According to DFT (r2SCAN), the Al-Ti pair (Al on Cu's site and Ti on Cu's site) in Cu (Fm-3m) (108-site supercell) (remark: not checked against measurements; only an order of magnitude, with no vibrational entropy) has a log10 of the equilibrium association constant K = [XY]/([X][Y]) in dilute solution at 100 °C (pair and free-solute concentrations per host atom) of 1.7 and a log10 of the equilibrium association constant K = [XY]/([X][Y]) in dilute solution at 400 °C (pair and free-solute concentrations per host atom) of 1.6.
According to PBEsol on rescaled r²SCAN geometries, the complex formed by two interstitial carbon atoms in CuAl2 (I4/mcm, tetragonal) (θ phase structure, 96-site supercell) (remark: not checked against measurements; only an order of magnitude, with no vibrational entropy) has a log10 of the equilibrium association constant K = [XY]/([X][Y]) in dilute solution at 100 °C (pair and free-solute concentrations per host atom) of 7.6 and a log10 of the equilibrium association constant K = [XY]/([X][Y]) in dilute solution at 400 °C (pair and free-solute concentrations per host atom) of 4.6.
According to DFT (r2SCAN), a pair of substitutional ruthenium (replacing aluminum) and interstitial nitrogen atoms in Al (Fm-3m, cubic) (108-site supercell) (remark: not checked against measurements; may not be converged with the k-mesh; only an order of magnitude, with no vibrational entropy) has a log10 of the equilibrium association constant K = [XY]/([X][Y]) in dilute solution at 100 °C (pair and free-solute concentrations per host atom) of 1.6 and a log10 of the equilibrium association constant K = [XY]/([X][Y]) in dilute solution at 400 °C (pair and free-solute concentrations per host atom) of 1.4.